DFT results

Ni (Fm-3m), He trapped at a vacancy, ferromagnetic, He next to 12 Ni by RPBE (remark: not checked against measurements) → interstitial He–vacancy binding energy without zero-point correction (positive = attractive) 2.72 eV, interstitial He–vacancy binding energy including zero-point energy (positive = attractive) 2.72 eV